Calculated properties

DFT (r2SCAN) gives a substitutional Hf impurity at the Al site neighboring a substitutional C impurity at the Al site in alpha-aluminum oxide in R-3c (defect charge +2, C3 point symmetry) a ⟨d(C–O)⟩ over 3 O neighbors of the defect C of 1.298 angstrom and a total spin magnetic moment of 0 μB.